Calculated properties

C$_8$H$_2$F$_4$O$_4$ in #12
functional: rVV10
calculated band gap: 3.99 eV

C$_3$Ge$_3$Si$_4$ in #8, at 16 GPa
functional: PBEsol+D3(BJ)
calculated band gap: 0.00 eV

monoclinic BaBiO$_3$ in #12, +3% uniaxial strain along [001], other dimensions held
functional: DFT (r2SCAN)
calculated band gap: 0.31 eV

CCrN$_5$NbW$_4$ in #6
functional: r2SCAN-L
calculated band gap: 0.00 eV

alpha-MoNiO$_4$ in #12
functional: r2SCAN+rVV10
calculated band gap: 2.28 eV
experimental value: optical gap 2.81 eV (powder, UV-Vis diffuse reflectance)

C$_4$H$_9$NO$_2$S in #2
functional: r2SCANh
calculated band gap: 5.57 eV

TiCo4Ge3 in I4/mmm
functional: DFT (r2SCAN)
calculated band gap: 0.00 eV

GeSe in #51
functional: HSE06+D3(BJ)
calculated band gap: 0.00 eV
experimental value: GeSe (orthorhombic, Pnma): band gap 1.16 eV